the gas-phase dissociative ionization e⁻ + n-C3F7 → C2F5⁺ + CF2 + 2 e⁻, parent molecule: heptafluoropropyl radical / ωB97M-V//ωB97X-D3(BJ) (remark: not checked against measurements) / minimum energy thermochemically required for the reaction at 0 K: 11.36 eV
α-TeO2 (P4_12_12), interstitial N / HSE06 hybrid DFT (remark: this charge state isn't settled) / nearest-neighbour distance dNN of N (neighbour: O), charge +3: 1.24 angstrom / nearest-neighbour distance dNN of N (neighbour: O), charge 0: 1.26 angstrom / nearest-neighbour distance dNN of N (neighbour: Te), charge -3: 1.95 angstrom
Hf0.5Zr0.5O2 (Pca2₁), ε = 0% (biaxial), (001) film, Hf16Zr16O64 SQS supercell, uniform P reversal, oxygen moving across the cation planes via a Pbcm structure / DFT (PBEsol) (remark: not checked against measurements) / polarization reversal barrier: 154.6 meV per formula unit / Ps = ΔP/2 along the c axis: 66.9 μC/cm2
dried a-SiO2 slab with a free OH coverage of 1.4 nm⁻² and strained Si exposed at the surface, C atom (bonded to 3 H and Si; C-Si 1.85 Å) of intact adsorbed SiMe3(NHSiMe3), θ = 0.69 nm⁻² / PBEsol ΔSCF on r²SCAN+rVV10 geometries (remark: not checked against measurements; one small patch, and a learned potential made the glass; the surface is metastable, as it has a lower form) / core-level C 1s binding-energy shift (relative to C bonded to 3 H and Si in gaseous SiMe3(NHSiMe3)): 0.18 eV